- Ga7NP3As3 (R3m): optB86b-vdW (remark: doubtful: it includes the strain energy of another functional's geometry) formation energy -0.3 eV per atom
- CsAg2RhF6 (R-3): DFT-PBEsol formation energy -1.5 eV per atom
- Ti5W3 (Cmmm): PET-MAD-S 1.6 (machine-learned potential) formation energy 0.0 eV per atom
- WMoRuPt (Ama2): r2SCAN+SOC formation energy 0.0 eV per atom
- BaAl2TiO6 (R-3): vdW-DF-C09 (remark: doubtful: it includes the strain energy of another functional's geometry) formation energy -3.4 eV per atom
- TaRuSi (Cmcm): r2SCAN+rVV10 formation energy -0.6 eV per atom
- K2Ag2TiS4 (C222): DFT (LDA) formation energy -1.1 eV per atom
- Rb2CaBr2I2 (I4/mmm): rev-vdW-DF2 formation energy -2.0 eV per atom
- CsKBr2 (Fm-3m): LAK formation energy -2.1 eV per atom
- Al2CS (I-42d): RPA@r2SCAN formation energy -0.8 eV per atom
- Cs3RbNi2O4 (Amm2): DFT-HSE06 formation energy -1.3 eV per atom
- KYO2 (P63/mmc): DFT (LDA) formation energy -3.1 eV per atom